First-principles data

Na2Li2SnO4 (C2/m); RS-DDH+SOC; theoretical band gap 5.31 eV
CaAlGaSe4 (Ama2); SOGGA11; theoretical band gap 2.48 eV
LaMg6Al2 (P4/mmm); OFR2; theoretical band gap 0.00 eV
In3Al2As4Sb (R3m); HSE03; theoretical band gap 0.00 eV
SrPbF6 (R-3), +4.5% shear strain between [1-100] and [11-20]; DFT-HSE06; theoretical band gap 6.06 eV
rhombohedral perovskite LaGaO3, +3.6% strain along [1-100], no Poisson relaxation; B1WC; theoretical band gap 4.73 eV [experiment: unstrained LaGaO3 (orthorhombic perovskite, Pnma): band gap = 4.4 eV]
Y2Ni2Ga (Immm), (001) biaxial strain, ε = +0.75%; r²SCAN+rVV10; theoretical band gap 0.00 eV
CaLa2CoNi (Pm); HSEsol; theoretical band gap 0.00 eV
LiTiNO (Pmmn); DD-PBE0; theoretical band gap 1.86 eV
Cu2MnSnS4 (I-4), on the lattice of Cu2MgSnS4; DFT-HSE06 (remark: doubtful); theoretical band gap 0.93 eV [experiment: unstrained Cu2MnSnS4 (stannite, I-42m): band gap = 1.59 eV (direct)]
NaBrF2 (P63/mmc), at 8 gigapascals; DFT-r2SCAN; theoretical band gap 1.37 eV
Sr2Ir2GaSi (P4mm); DFT-PBEsol; theoretical band gap 0.00 eV